Simulation summary

Calculations on a free-standing 2D crystal of ordered Mg0.5Cd0.5Cl2 with r2SCAN+D3(BJ) yield an IP of 8.3 eV.
With PBEsol+D3(BJ), we obtain for a free-standing 2D crystal of InSb3Te6 (remark: doubtful) an IP of 4.9 eV.
Calculations on a free-standing 2D crystal of CdMnCl4 (ε_biax = +3.6% in plane) with PW91 yield an IP of 6.9 eV.
With r2SCAN, we obtain for a free-standing 2D crystal of ordered Sn0.5Ge0.5S an IP of 4.9 eV.